Computed values

We ran r2SCAN+rVV10 on the tetragonal CuAl2(110)/hexagonal MoTe2(0001) interface and found that its shortest nearest-neighbour distance across the interface is 2.86 Å and its interface dipole is 0.21 eV.
When W(110) on HfC(110) (rock salt structure) is calculated with r2SCAN+rVV10, the interface spacing is 1.75 Å.